Computed values

crystal	case	method	nearest-neighbour distance from the molecule's Ge to surface H [Å]
Si(100)-(2×1), with one H on each dimer atom	GeH4 adsorbed, 1.18 nm² cell	r2SCAN+rVV10	3.04